First-principles data

amorphous InGaZnO4 of low density (5.24 g/cm³), Ga atom (bonded to 4 O; 3.77 Å from the defect) at an O vacancy holding one H (charge -1; as H on metal; the missing O was bonded to 1 In, 1 Ga and 1 Zn; nearest metals Zn at 1.6 Å, Ga at 2.1 Å, In at 2.7 Å, In at 3.6 Å and In at 3.7 Å); DFT-r2SCAN (remark: not checked against measurements; a learned potential made the glass; metals trap two of the electrons, and in HSE06 such forms are almost never as stable as charge +1; includes a lasting rearrangement of the glass; without the cell's charged background, about 0.2 eV higher per unit of positive charge; with the core hole its sign may differ); initial-state Ga 1s binding-energy shift (relative to its element's mean in the defect-free film) 0.04 eV; initial-state Ga 1s binding-energy shift (relative to the same atom without the defect) -0.05 eV